Simulation summary

Na2CeTbSe4 (space group P2/m)
functional: r2SCAN+rVV10
density of states effective mass for electrons: 0.64 m0
Nc at 300 K: 1.3e+19 per cm³
CB1–CB2 separation within the CBM spin channel: 0.03 eV
energy offset to the CBM of the other spin channel: 0.09 eV
density of states effective mass of holes: 15 m0
Nv at 300 K: 1.5e+21 per cm³

ordered K0.25Li0.75CuF3 (space group C2/m, no. 12)
functional: r²SCAN
density of states effective mass for electrons: 9.7 m0
Nc at 300 K: 7.5e+20 per cm³
CB1–CB2 separation within the CBM spin channel: 0.03 eV
effective mass of a hole (m*h): 4.0 m0
density of states effective mass of holes: 3.9 m0
Nv at 300 K: 1.9e+20 per cm³

ordered Cd0.5Zn0.5O (space group P-4m2, no. 115)
functional: r²SCAN
density of states effective mass for electrons: 0.099 m0
Nc at 300 K: 7.8e+17 per cm³
effective mass of a hole (m*h): 1.4 m0
density of states effective mass of holes: 2.5 m0
Nv at 300 K: 1e+20 per cm³
energy separation ΔE to the next valence band: 0.00 eV

BeYbF4 (space group P21/c, no. 14)
functional: r²SCAN
density of states effective mass for electrons: 0.55 m0
Nc at 300 K: 1e+19 per cm³
energy separation to the next conduction band: 2.32 eV
energy separation ΔE to the next valence band: 0.00 eV

Pb5ZrTi4O15 (space group Cmm2)
functional: r²SCAN
density of states effective mass for electrons: 2.5 m0
Nc at 300 K: 1e+20 per cm³
energy separation to the next conduction band: 0.33 eV
effective mass of a hole (m*h): 0.59 m0
density of states effective mass of holes: 1.0 m0
Nv at 300 K: 2.5e+19 per cm³

YNa3I6 (space group C2, no. 5)
functional: r2SCAN+rVV10
density of states effective mass for electrons: 3.2 m0
Nc at 300 K: 1.4e+20 per cm³
energy separation to the next conduction band: 0.03 eV
effective mass of a hole (m*h): 1.7 m0
density of states effective mass of holes: 2.7 m0
Nv at 300 K: 1.1e+20 per cm³

CoMgO3 (space group P-1, no. 2)
functional: r2SCAN+U
density of states effective mass for electrons: 12 m0
Nc at 300 K: 1e+21 per cm³
CB1–CB2 separation within the CBM spin channel: 0.30 eV
effective mass of a hole (m*h): 3.2 m0
density of states effective mass of holes: 5.1 m0
Nv at 300 K: 2.9e+20 per cm³

V4OF11 (space group P1, no. 1)
functional: r2SCAN+U
density of states effective mass for electrons: 7.6 m0
Nc at 300 K: 5.3e+20 per cm³
CB1–CB2 separation within the CBM spin channel: 0.02 eV
energy offset to the CBM of the other spin channel: 1.15 eV
effective mass of a hole (m*h): 18 m0
density of states effective mass of holes: 6.2 m0

CsThTe2Br (space group P21/m)
functional: r2SCAN+rVV10
density of states effective mass for electrons: 1.6 m0
Nc at 300 K: 5.2e+19 per cm³
energy separation to the next conduction band: 0.31 eV
effective mass of a hole (m*h): 1.4 m0
density of states effective mass of holes: 2.4 m0
Nv at 300 K: 9.2e+19 per cm³

Pt2AgSe4 (space group P2/m, no. 10)
functional: r²SCAN
density of states effective mass for electrons: 0.34 m0
Nc at 300 K: 4.9e+18 per cm³
energy separation to the next conduction band: 0.26 eV
effective mass of a hole (m*h): 0.78 m0
density of states effective mass of holes: 1.1 m0
Nv at 300 K: 2.8e+19 per cm³

FeSr2O3F (space group P4/nmm, no. 129)
functional: r2SCAN+U
density of states effective mass for electrons: 16 m0
Nc at 300 K: 1.6e+21 per cm³
CB1–CB2 separation within the CBM spin channel: 0.00 eV
effective mass of a hole (m*h): 1.3 m0
density of states effective mass of holes: 4.7 m0
Nv at 300 K: 2.6e+20 per cm³

FeBa2SbO6 (space group Fm-3m, no. 225)
functional: r2SCAN+U
density of states effective mass for electrons: 1.3 m0
Nc at 300 K: 3.8e+19 per cm³
CB1–CB2 separation within the CBM spin channel: 0.14 eV
effective mass of a hole (m*h): 1.4 m0
density of states effective mass of holes: 3.9 m0
Nv at 300 K: 1.9e+20 per cm³

Rb3LiCo2Br8 (space group P-3m1)
functional: r2SCAN+U+rVV10
density of states effective mass for electrons: 10 m0
Nc at 300 K: 8.2e+20 per cm³
CB1–CB2 separation within the CBM spin channel: 0.05 eV
effective mass of a hole (m*h): 5.5 m0
density of states effective mass of holes: 7.7 m0
Nv at 300 K: 5.3e+20 per cm³

MnMgSe2 (space group R3m, no. 160)
functional: r2SCAN+rVV10
density of states effective mass for electrons: 4.2 m0
Nc at 300 K: 2.1e+20 per cm³
CB1–CB2 separation within the CBM spin channel: 0.08 eV
effective mass of a hole (m*h): 1.2 m0
density of states effective mass of holes: 4.7 m0
Nv at 300 K: 2.5e+20 per cm³

RaB2H6 (space group R3m)
functional: r2SCAN+rVV10
density of states effective mass for electrons: 4.3 m0
Nc at 300 K: 2.2e+20 per cm³
energy separation to the next conduction band: 1.37 eV
effective mass of a hole (m*h): 1.4 m0
density of states effective mass of holes: 2.5 m0
Nv at 300 K: 1e+20 per cm³

ScBaHS2 (space group P4/mmm, no. 123)
functional: r²SCAN
density of states effective mass for electrons: 1.1 m0
Nc at 300 K: 3.1e+19 per cm³
energy separation to the next conduction band: 0.91 eV
effective mass of a hole (m*h): 0.58 m0
density of states effective mass of holes: 0.79 m0
Nv at 300 K: 1.8e+19 per cm³